Simulation summary

| crystal | space group | theory | inverse screening length [Å⁻¹] |
|---|---|---|---|
| cubic K4Ni3Si12P8 | Pm-3n | a fit to the RPA's screening (on r²SCAN's bands) | 1.24 |
| trigonal YAlN2 | P3121 | a fit to the RPA's screening (on r²SCAN's bands) | 1.37 |
| tetragonal Be2NiO3 | P-4m2 | a fit to the RPA's screening (on r²SCAN's bands) | 1.43 |
| tetragonal MgAl2SnP4 | I-4 | a fit to the RPA's screening (on r²SCAN's bands) | 1.19 |
| cubic Li2Cd3Te4 | P-43m | a fit to the RPA's screening (on r²SCAN's bands) | 1.12 |
| Li5NbO5 | C2/m | a fit to the RPA's screening (on r²SCAN's bands) | 1.34 |
| orthorhombic Zn2AlAsSe2 | Cmc21 | a fit to the RPA's screening (on r²SCAN's bands) | 1.21 |
| orthorhombic K2BeSe2 | Ibam | a fit to the RPA's screening (on r²SCAN's bands) | 1.19 |
| monoclinic Zn2GeSiN4 | P21 | a fit to the RPA's screening (on r²SCAN's bands) | 1.43 |
| K6MgBr8 | Fm-3m | a fit to the RPA's screening (on r²SCAN's bands) | 1.17 |
| orthorhombic HgV2O6 (mercury(II) metavanadate) | Pbca | a fit to the RPA's screening (on r²SCAN's bands) | 1.40 |
| orthorhombic InGeSiP | Pmn21 | a fit to the RPA's screening (on r²SCAN's bands) | 1.21 |